At the PET-OMat-S (machine-learned potential) level, FeCoCl3I in P1 shows a Hill-averaged shear modulus G_H of 3.81 GPa, a Hill Young's modulus E_H of 9.23 GPa, a Hill-averaged Poisson ratio of 0.211, a polycrystalline longitudinal sound velocity of 1.882 km s⁻¹, a v_t (polycrystal) of 1.139 km s⁻¹ and a Debye temperature (elastic) of 117.1 K. According to PET-OMAD-S (machine-learned potential), InAl3N2Sb2 in Cmm2 has a Hill-averaged shear modulus G_H of 33.29 GPa, a Hill Young's modulus E_H of 86.94 GPa, a Hill-averaged Poisson ratio of 0.306, a polycrystalline longitudinal sound velocity of 4.864 km s⁻¹, a v_t (polycrystal) of 2.573 km s⁻¹ and a Debye temperature (elastic) of 319.3 K. According to PET-OMat-S (machine-learned potential), Ti2P in Pnma has a Hill-averaged shear modulus G_H of 92.31 GPa, a Hill Young's modulus E_H of 230.2 GPa, a Hill-averaged Poisson ratio of 0.247, a polycrystalline longitudinal sound velocity of 7.606 km s⁻¹, a v_t (polycrystal) of 4.409 km s⁻¹ and a Debye temperature (elastic) of 593.7 K. At the SevenNet-0 (machine-learned potential) level, VFePdNi intermetallic in P2/m, no. 10 (with the lattice vectors of MnFePdNi) shows a Hill-averaged shear modulus G_H of 50.50 GPa, a Hill Young's modulus E_H of 137.2 GPa, a Hill-averaged Poisson ratio of 0.359, a polycrystalline longitudinal sound velocity of 5.141 km s⁻¹, a v_t (polycrystal) of 2.413 km s⁻¹ and a Debye temperature (elastic) of 343.8 K. At the SevenNet-0 (machine-learned potential) level, Ba2RuZnO6 in Fm-3m (remark: not the ground state) shows a Hill-averaged shear modulus G_H of 44.80 GPa, a Hill Young's modulus E_H of 119.4 GPa, a Hill-averaged Poisson ratio of 0.332, a polycrystalline longitudinal sound velocity of 5.232 km s⁻¹, a v_t (polycrystal) of 2.622 km s⁻¹ and a Debye temperature (elastic) of 366.1 K. According to PBEsol, Ti2Al3Pt3 intermetallic in R-3m, no. 166 has a Hill-averaged shear modulus G_H of 82.22 GPa, a Hill Young's modulus E_H of 212.1 GPa, a C11 of 308.7 GPa, a C12 of 108.8 GPa, a C13 of 100.0 GPa and a C33 of 281.0 GPa. At the PET-OMat-S (machine-learned potential) level, TaTi5Co2 intermetallic in P-4m2, no. 115 (remark: doubtful: the cell is unstable against strain in DFT) shows a Hill-averaged shear modulus G_H of 31.92 GPa, a Hill Young's modulus E_H of 89.08 GPa, a C11 of 192.6 GPa, a C12 of 109.7 GPa, a C13 of 112.9 GPa and a C33 of 222.6 GPa. According to r²SCAN, BaFeO6S in P312, no. 149 has a Hill-averaged shear modulus G_H of 57.30 GPa, a Hill Young's modulus E_H of 149.4 GPa, a C11 of 262.3 GPa, a C12 of 108.0 GPa, a C13 of 62.21 GPa and a C33 of 182.0 GPa. According to SevenNet-l3i5 (machine-learned potential), Y4CoTe3 (yttrium cobalt telluride) in Cmmm, no. 65 has a Hill-averaged shear modulus G_H of 21.67 GPa, a Hill Young's modulus E_H of 57.07 GPa, a Hill-averaged Poisson ratio of 0.317, a polycrystalline longitudinal sound velocity of 3.720 km s⁻¹, a v_t (polycrystal) of 1.927 km s⁻¹ and a Debye temperature (elastic) of 210.6 K. At the r²SCAN level, Br6Cs2NaSb in Fm-3m, no. 225 shows a Hill-averaged shear modulus G_H of 9.73 GPa, a Hill Young's modulus E_H of 24.71 GPa, a C11 of 37.08 GPa, a C12 of 8.27 GPa and a C44 of 7.45 GPa. According to SevenNet-0 (machine-learned potential), KCs3I4 (potassium cesium iodide) in Cmmm, no. 65 has a Hill-averaged shear modulus G_H of 2.65 GPa, a Hill Young's modulus E_H of 7.30 GPa, a Hill-averaged Poisson ratio of 0.379, a polycrystalline longitudinal sound velocity of 1.976 km s⁻¹, a v_t (polycrystal) of 0.873 km s⁻¹ and a Debye temperature (elastic) of 76.46 K. At the MACE-MPA-0 (machine-learned potential) level, Nb2HfO6 (niobium hafnium oxide) in C2/c, no. 15 shows a Hill-averaged shear modulus G_H of 58.78 GPa, a Hill Young's modulus E_H of 154.0 GPa, a Hill-averaged Poisson ratio of 0.310, a polycrystalline longitudinal sound velocity of 5.613 km s⁻¹, a v_t (polycrystal) of 2.943 km s⁻¹ and a Debye temperature (elastic) of 422.1 K. According to MACE-MPA-0 (machine-learned potential), NaNbSe2 (sodium niobium selenide) in P-6m2, no. 187 has a Hill-averaged shear modulus G_H of 42.01 GPa, a Hill Young's modulus E_H of 105.5 GPa, a C11 of 155.4 GPa, a C12 of 59.68 GPa, a C13 of 31.28 GPa and a C33 of 108.7 GPa. At the PET-OMat-S (machine-learned potential) level, CoPt4Zn intermetallic in P4/mmm, no. 123 shows a Hill-averaged shear modulus G_H of 75.74 GPa, a Hill Young's modulus E_H of 201.8 GPa, a C11 of 355.6 GPa, a C12 of 101.4 GPa, a C13 of 158.2 GPa and a C33 of 264.3 GPa. At the rev-vdW-DF2 level, LiSSb in P21/m, no. 11 shows a Hill-averaged shear modulus G_H of 19.58 GPa, a Hill Young's modulus E_H of 48.42 GPa, a Hill-averaged Poisson ratio of 0.236, a polycrystalline longitudinal sound velocity of 3.841 km s⁻¹, a v_t (polycrystal) of 2.257 km s⁻¹ and a Debye temperature (elastic) of 261.4 K. At the MACE-MPA-0 (machine-learned potential) level, InGa6Sb7 (indium gallium antimonide) in R3m, no. 160 shows a Hill-averaged shear modulus G_H of 23.72 GPa, a Hill Young's modulus E_H of 60.98 GPa, a C11 of 85.15 GPa, a C12 of 30.74 GPa, a C13 of 25.23 GPa and a C33 of 93.35 GPa. At the PET-OMat-S (machine-learned potential) level, TiCrNi6 intermetallic in Pmm2, no. 25 shows a Hill-averaged shear modulus G_H of 88.46 GPa, a Hill Young's modulus E_H of 230.4 GPa, a largest normal-mode wavenumber at the simulation cell's Brillouin-zone center of 289.5 cm-1, a Hill-averaged Poisson ratio of 0.302, a polycrystalline longitudinal sound velocity of 6.127 km s⁻¹ and a v_t (polycrystal) of 3.260 km s⁻¹. At the PBEsol level, In5Ga3Bi8 intermetallic in C2/m, no. 12 shows a Hill-averaged shear modulus G_H of 13.44 GPa, a Hill Young's modulus E_H of 37.08 GPa, a Hill-averaged Poisson ratio of 0.380, a polycrystalline longitudinal sound velocity of 2.767 km s⁻¹, a v_t (polycrystal) of 1.218 km s⁻¹ and a Debye temperature (elastic) of 134.6 K. At the PET-OMat-S (machine-learned potential) level, Pt6Pd5Si in Cmmm shows a Hill-averaged shear modulus G_H of 31.04 GPa, a Hill Young's modulus E_H of 88.68 GPa, a Hill-averaged Poisson ratio of 0.429, a polycrystalline longitudinal sound velocity of 3.964 km s⁻¹, a v_t (polycrystal) of 1.401 km s⁻¹ and a Debye temperature (elastic) of 191.6 K. At the PET-MAD-S 1.6 (machine-learned potential) level, PbSn2HgS4 (lead tin mercury sulfide) in Cmmm, no. 65 shows a Hill-averaged shear modulus G_H of 19.88 GPa, a Hill Young's modulus E_H of 53.65 GPa, a Hill-averaged Poisson ratio of 0.350, a polycrystalline longitudinal sound velocity of 3.601 km s⁻¹, a v_t (polycrystal) of 1.732 km s⁻¹ and a Debye temperature (elastic) of 200.3 K. According to MACE-MPA-0 (machine-learned potential), BaYPt4 in F-43m has a Hill-averaged shear modulus G_H of 36.76 GPa, a Hill Young's modulus E_H of 100.2 GPa, a C11 of 162.2 GPa, a C12 of 101.6 GPa, a C44 of 41.85 GPa and a Hill-averaged Poisson ratio of 0.363. At the PET-MAD-S 1.6 (machine-learned potential) level, ScIr2Ga intermetallic in Fm-3m, no. 225 shows a Hill-averaged shear modulus G_H of 95.86 GPa, a Hill Young's modulus E_H of 248.0 GPa, a C11 of 303.8 GPa, a C12 of 148.2 GPa, a C44 of 110.2 GPa and a Hill-averaged Poisson ratio of 0.293. At the PET-OMAD-S+D3(BJ) (machine-learned potential) level, Al5P2AsSb2 in I-4m2 shows a Hill-averaged shear modulus G_H of 32.37 GPa, a Hill Young's modulus E_H of 84.19 GPa, a C11 of 116.6 GPa, a C12 of 38.07 GPa, a C13 of 56.45 GPa and a C33 of 97.72 GPa. At the SevenNet-l3i5 (machine-learned potential) level, Ru4CuAl3 intermetallic in R-3m, no. 166 shows a Hill-averaged shear modulus G_H of 69.16 GPa, a Hill Young's modulus E_H of 186.9 GPa, a C11 of 299.3 GPa, a C12 of 166.1 GPa, a C13 of 159.9 GPa and a C33 of 318.2 GPa. According to PET-OMat-S (machine-learned potential), AsCuGe2HgP3 in P1, no. 1 has a Hill-averaged shear modulus G_H of 29.92 GPa, a Hill Young's modulus E_H of 78.50 GPa, a Hill-averaged Poisson ratio of 0.312, a polycrystalline longitudinal sound velocity of 4.454 km s⁻¹, a v_t (polycrystal) of 2.330 km s⁻¹ and a Debye temperature (elastic) of 278.0 K. According to PET-OMAD-S+D3(BJ) (machine-learned potential), Cu2InAlS2Se2 in P1 has a Hill-averaged shear modulus G_H of 24.37 GPa, a Hill Young's modulus E_H of 66.22 GPa, a Hill-averaged Poisson ratio of 0.359, a polycrystalline longitudinal sound velocity of 4.690 km s⁻¹, a v_t (polycrystal) of 2.202 km s⁻¹ and a Debye temperature (elastic) of 270.6 K. According to r²SCAN, ScS4 in P4/mcc has a Hill-averaged shear modulus G_H of 34.67 GPa, a Hill Young's modulus E_H of 85.44 GPa, a C11 of 122.1 GPa, a C12 of 36.75 GPa, a C13 of 16.98 GPa and a C33 of 99.42 GPa. According to PET-MAD-S 1.6 (machine-learned potential), Ba2Au6In intermetallic in Fm-3m, no. 225 has a Hill-averaged shear modulus G_H of 17.71 GPa, a Hill Young's modulus E_H of 48.79 GPa, a C11 of 95.06 GPa, a C12 of 52.21 GPa, a C44 of 15.59 GPa and a Hill-averaged Poisson ratio of 0.378. At the MACE-MPA-0 (machine-learned potential) level, MgNiN (magnesium nickel nitride) in P4/mmm, no. 123 shows a Hill-averaged shear modulus G_H of 56.82 GPa, a Hill Young's modulus E_H of 147.3 GPa, a C11 of 167.4 GPa, a C12 of 43.86 GPa, a C13 of 66.98 GPa and a C33 of 551.9 GPa. According to PET-MAD-S 1.6 (machine-learned potential), Ir7Sn intermetallic in Fm-3m, no. 225 has a Hill-averaged shear modulus G_H of 158.4 GPa, a Hill Young's modulus E_H of 399.9 GPa, a C11 of 441.7 GPa, a C12 of 199.9 GPa, a C44 of 189.8 GPa and a Hill-averaged Poisson ratio of 0.262. According to MACE-MPA-0 (machine-learned potential), K2Hf2O5 (potassium hafnium oxide) in C2/m, no. 12 has a Hill-averaged shear modulus G_H of 22.26 GPa, a Hill Young's modulus E_H of 57.96 GPa, a Hill-averaged Poisson ratio of 0.302, a polycrystalline longitudinal sound velocity of 3.929 km s⁻¹, a v_t (polycrystal) of 2.092 km s⁻¹ and a Debye temperature (elastic) of 262.2 K. At the PET-OMat-S (machine-learned potential) level, TaWNiAl intermetallic in F-43m, no. 216 shows a Hill-averaged shear modulus G_H of 57.33 GPa, a Hill Young's modulus E_H of 155.9 GPa, a C11 of 232.8 GPa, a C12 of 161.4 GPa, a C44 of 78.79 GPa and a Hill-averaged Poisson ratio of 0.360.